First-principles data

the elementary step SiH4* → SiH3* + H* on the Cp-precovered (2.7 per nm²) Si-terminated CoSi2(111) surface (1.49 nm² cell) was studied in rev-vdW-DF2 (remark: this method missed its lab check on clean surfaces' barriers; the barrier may be too high, as the path starts above the reactants' lowest state; the layer rearranges into a higher form than its reference, and a lower one may exist; the search may have missed a lower arrangement of the layer; the saddle is mainly another motion than the bond's breaking), where its activation energy from the adsorbed reactant equals 0.73 eV, its reverse barrier height, Eb,rev, from products at infinite separation on the surface equals 1.41 eV and its TS energy vs. gas-phase reactant equals 0.48 eV.